{"formula": "Cl2HIRb4", "sg": "Cmmm", "xc": "r²SCAN", "remark": "doubtful", "me* [m_0]": 0.85}
{"formula": "AgGa2LiSe3Te", "sg": "P1", "xc": "r²SCAN", "me* [m_0]": 0.17}
{"formula": "AlGaPoS4", "sg": "I-4", "xc": "r²SCAN", "me* [m_0]": 0.46}
{"formula": "MgSn2S2Se", "sg": "I4/mmm", "xc": "LDA", "me* [m_0]": 0.26}
{"formula": "AgAlGeSe4", "sg": "I-4", "xc": "TM", "me* [m_0]": 0.52}
{"formula": "CdS3Zn2", "sg": "P3m1", "case": "(11-20) biaxial strain, ε = +1.6%", "xc": "GGA-PBEsol", "me* [m_0]": 0.14}
{"formula": "AsHgI3Zn2", "sg": "Pm", "xc": "PBEsol+D3(BJ)", "me* [m_0]": 0.14}
{"formula": "Mg2O10Ti3Zr", "sg": "Cm", "xc": "r²SCAN", "remark": "doubtful", "me* [m_0]": 2.75}